A C atom (bonded to 3 H and Si; one of 3 alike) of intact adsorbed trimethyl(pyrrolidino)silane on adsorbate-free Ru (0001) facet (coverage 0.99 per nm²) was studied in r2SCAN on r2SCAN+rVV10 geometries (remark: the hole is probably overscreened in this small cell; a charge-transfer final state, so the main line may lie higher), where its C Bader charge (core-hole state, incl. hole charge) equals -1.40 e and its core-hole-induced increase in the adsorbate's Bader electron count (overestimates CT) equals 0.57.
Within r2SCAN on r2SCAN+rVV10 geometries, a C atom (in C12H33HfN4; bonded to 3 H and N; C-N 1.48 Å) of reacted Hf(NEtMe)4 (turned into C12H33HfN4 (with H from the slab, on O)) on OH-terminated amorphous SiO2 (4.1 OH nm⁻²) (coverage 0.69 per nm²) (remark: one small patch, and a learned potential made the glass; the surface is metastable, as it has a lower form; other products may be lower) is found to have a Bader effective charge of carbon in the ground state of 0.32 e, a C Bader charge (core-hole state, incl. hole charge) of -0.79 e and a core-hole-induced increase in the adsorbate's Bader electron count (overestimates CT) of 0.04.
Within r2SCAN on r2SCAN+rVV10 geometries, a C atom (bonded to H and 2 C, and to Mo of the surface; C-C 1.43 to 1.46 Å, C-surface Mo 2.21 Å; one of 2 alike) of intact adsorbed benzaldehyde on adsorbate-free Mo (110) facet (coverage 0.89 per nm²) is found to have a Bader effective charge of carbon in the ground state of -0.20 e, a C Bader charge (core-hole state, incl. hole charge) of -1.28 e and a core-hole-induced increase in the adsorbate's Bader electron count (overestimates CT) of 0.87.
A C atom (in C8H25HfN4; bonded to 3 H and N; C-N 1.45 Å; one of 6 alike) of reacted Hf(NMe2)4 (turned into C8H25HfN4 (with H from the slab, on Hf and O)) on hydroxylated monoclinic HfO2(001), with 7.6 bridging OH per nm² (coverage 0.95 per nm²) was studied in r2SCAN on r2SCAN+rVV10 geometries (remark: other products may be lower), where its Bader effective charge of carbon in the ground state equals 0.40 e, its C Bader charge (core-hole state, incl. hole charge) equals -0.74 e, its core-hole-induced increase in the adsorbate's Bader electron count (overestimates CT) equals 0.14 and its spread of the C 1s initial-state shifts across like atoms (highest minus lowest) equals 0.40 eV.